Calculated properties

β-Si3N4 (space group P63/m), Se substitutional on N, charge +2, spin 1/2, on the N site with 3 Si at a mean 1.73 Å, about C3h symmetry, nucleus: Si with 4 N at 1.72 to 1.74 Å, 4.4 Å from the atom with the most spin, mean of 6 alike by DFT-HSE06 → site spin magnetisation (Voronoi-cell integration) 0.000 electrons
GaP, Cu substitutional on Ga, charge -1, spin 1/2, about C1 symmetry, nucleus: Ga with 4 P at 2.34 to 2.37 Å, 3.87 Å from the atom with the most spin by r2SCAN on HSE06 geometries → site spin magnetisation (Voronoi-cell integration) -0.001 electrons
low quartz (SiO2), S–O complex (S_O–O_i), charge -1, spin 1/2, about C1 symmetry, nucleus: Si with 4 O at 1.64 to 1.77 Å and 1 S at 2.09 Å, 2.09 Å from the atom with the most spin by r2SCAN on HSE06 geometries (remark: this charge is never the stable one) → site spin magnetisation (Voronoi-cell integration) -0.007 electrons
Si, Se–Zn complex (Se_Si–Zn_Si), charge +1, spin 1/2, about Cs symmetry, nucleus: Si with 4 Si at 2.35 to 2.37 Å, 2.35 Å from the atom with the most spin, mean of 2 alike by DD-PBE0 on HSE06 geometries (remark: probably depends on the cell's size) → site spin magnetisation (Voronoi-cell integration) 0.033 electrons
monoclinic ZrO2 (space group P21/c), Cl–Ta complex (Cl_O–Ta_Zr), charge -1, spin 1/2, on the O site with 3 Zr at a mean 2.09 Å, about C1 symmetry, nucleus: Zr with 6 O at 2.03 to 2.26 Å and 1 Cl at 2.60 Å, 3.64 Å from the atom with the most spin by PBEsol on HSE06 geometries (remark: this charge is never the stable one) → site spin magnetisation (Voronoi-cell integration) 0.004 electrons
Ge, P–vacancy pair (E center) (P_Ge–V_Ge), at the measured lattice, charge 0, spin 1/2, about Cs symmetry, nucleus: Ge with 3 Ge at 2.46 to 2.48 Å, with the most spin by DFT-HSE06 (remark: probably depends on the cell's size; sensitive to the k-mesh) → site spin magnetisation (Voronoi-cell integration) 0.336 electrons, s contribution to the site's PAW-sphere spin magnetisation 0.050 electrons, p-orbital spin population in the atom's PAW sphere 0.148 electrons, atomic d spin population ρ_d (PAW sphere) -0.001 electrons
ferroelectric orthorhombic HfO2, C–N complex (C_O–N_O), charge 0, spin 1/2, on the O site with 4 Hf at a mean 2.18 Å and the O site with 4 Hf at a mean 2.18 Å, about C1 symmetry, nucleus: Hf with 6 O at 2.03 to 2.38 Å and 1 C at 2.57 Å, 2.57 Å from the atom with the most spin by r2SCAN on HSE06 geometries (remark: the electron may be partly the host's own) → site spin magnetisation (Voronoi-cell integration) 0.046 electrons
InP, N–P complex (N_P–P_In), charge +1, spin 1/2, about C3v symmetry, nucleus: P with 4 In at 2.55 to 2.56 Å, 3.71 Å from the atom with the most spin, mean of 3 alike by DFT-HSE06 (remark: this charge is never the stable one) → site spin magnetisation (Voronoi-cell integration) 0.022 electrons, s contribution to the site's PAW-sphere spin magnetisation 0.001 electrons, p-orbital spin population in the atom's PAW sphere 0.013 electrons
rutile (TiO2), Re substitutional on Ti, charge 0, spin 3/2, about D2h symmetry, nucleus: Ti with 6 O at 1.93 to 1.99 Å, 3.57 Å from the atom with the most spin, mean of 4 alike by r2SCAN on HSE06 geometries → site spin magnetisation (Voronoi-cell integration) 0.039 electrons
4H-SiC, vanadium substitutional on Si paired with H at an interstitial site, 4H polytype, charge -1, spin 1/2, on the hexagonal site of Si, about Cs symmetry, nucleus: Si with 4 C at 1.84 to 1.89 Å, 3.13 Å from the atom with the most spin, mean of 2 alike by r2SCAN on HSE06 geometries → site spin magnetisation (Voronoi-cell integration) 0.008 electrons
rutile SnO2 (space group P42/mnm), In–In complex (In_Sn–In_Sn), charge 0, spin 1, about Cs symmetry, nucleus: Sn with 6 O at 2.01 to 2.16 Å, 5.13 Å from the atom with the most spin by r2SCAN on HSE06 geometries → site spin magnetisation (Voronoi-cell integration) -0.007 electrons
bixbyite Y2O3, Hf–Zr complex (Hf_Y–Zr_Y), charge +1, spin 1/2, on the Y site with 6 O at a mean 2.28 Å and the Y site with 6 O at a mean 2.28 Å, about C1 symmetry, nucleus: Zr with 6 O at 2.11 to 2.26 Å, part of the defect and with the most spin by DD-PBE0 on HSE06 geometries → site spin magnetisation (Voronoi-cell integration) 0.302 electrons
wurtzite AlN (space group P63mc), Ti on Al's site next to Zn on Al's site, charge -1, spin 1/2, about Cs symmetry, nucleus: Ti with 4 N at 1.90 to 2.10 Å, part of the defect and with the most spin by r2SCAN on HSE06 geometries → site spin magnetisation (Voronoi-cell integration) 0.854 electrons
zinc-blende SiGe, Sn–vacancy complex (Sn_Ge–V_Si), an ordered alloy, charge +1, spin 1/2, about Cs symmetry, nucleus: Si with 3 Ge at 2.39 to 2.44 Å and 1 Sn at 2.68 Å, 5.86 Å from the atom with the most spin by DFT-HSE06 (remark: sensitive to the k-mesh) → site spin magnetisation (Voronoi-cell integration) 0.070 electrons, s contribution to the site's PAW-sphere spin magnetisation 0.006 electrons, p-orbital spin population in the atom's PAW sphere 0.028 electrons
HfZrO4 (space group Pc), Mg–Si complex (Mg_Hf–Si_Hf), polar orthorhombic phase, Hf and Zr in alternate (001) planes, charge -1, spin 1/2, about C1 symmetry, nucleus: Hf with 7 O at 2.04 to 2.20 Å, 2.04 Å from the atom with the most spin by DD-PBE0 on HSE06 geometries (remark: this charge is never the stable one) → site spin magnetisation (Voronoi-cell integration) -0.016 electrons
ZnO, Cu–Sn complex (Cu_Zn–Sn_Zn), charge +2, spin 1/2, about C1 symmetry, nucleus: Sn with 4 O at 1.95 to 1.96 Å, part of the defect, 3.49 Å from the atom with the most spin by r2SCAN on HSE06 geometries → site spin magnetisation (Voronoi-cell integration) -0.001 electrons
hexagonal La2O3 (space group P-3m1), Co substitutional on La, charge +3, spin 5/2, about Cs symmetry, nucleus: La with 6 O at 2.33 to 2.63 Å, 3.56 Å from the atom with the most spin by DFT-HSE06 (remark: a lower, rearranged state exists) → site spin magnetisation (Voronoi-cell integration) 0.001 electrons, p-orbital spin population in the atom's PAW sphere 0.002 electrons, atomic d spin population ρ_d (PAW sphere) -0.001 electrons
β-Ga2O3, Hf–Li complex (Hf_Ga–Li_Ga), charge 0, spin 1/2, on the Ga site with 6 O at a mean 2.00 Å and the Ga site with 6 O at a mean 2.00 Å, about C1 symmetry, nucleus: Hf with 6 O at 1.93 to 2.23 Å, part of the defect, 4.73 Å from the atom with the most spin by DFT-HSE06 → site spin magnetisation (Voronoi-cell integration) 0.000 electrons
GaAs, O–S complex (O_As–S_As), charge +1, spin 1/2, about Cs symmetry, nucleus: As with 4 Ga at 2.45 to 2.47 Å, 10.12 Å from the atom with the most spin by r2SCAN on HSE06 geometries (remark: this charge is never the stable one) → site spin magnetisation (Voronoi-cell integration) 0.004 electrons
c-In2O3, Ga–Mo complex (Ga_In–Mo_In), charge +2, spin 1/2, on the In site with 6 O at a mean 2.19 Å and the In site with 6 O at a mean 2.19 Å, about C1 symmetry, nucleus: Mo with 6 O at 1.82 to 2.21 Å, part of the defect and with the most spin by r2SCAN on HSE06 geometries → site spin magnetisation (Voronoi-cell integration) 0.801 electrons
alpha-Al2O3 (space group R-3c), C on O's site next to F on O's site, charge +1, spin 1, about C1 symmetry, nucleus: C with 4 Al at 1.93 to 2.10 Å, part of the defect and with the most spin by r2SCAN on HSE06 geometries (remark: the ground state is unsure) → site spin magnetisation (Voronoi-cell integration) 1.417 electrons
HfSiO4 (space group I41/amd), B–B complex (B_Si–B_Si), charge -1, spin 1/2, about C1 symmetry, nucleus: Hf with 8 O at 2.08 to 2.37 Å, 2.32 Å from the atom with the most spin by r2SCAN on HSE06 geometries (remark: this charge is never the stable one) → site spin magnetisation (Voronoi-cell integration) -0.012 electrons
GaN, As–Cd complex (As_N–Cd_Ga), charge 0, spin 1/2, about Cs symmetry, nucleus: Cd with 3 N at 2.12 to 2.13 Å and 1 As at 2.47 Å, part of the defect, 2.47 Å from the atom with the most spin by PBEsol on HSE06 geometries → site spin magnetisation (Voronoi-cell integration) 0.099 electrons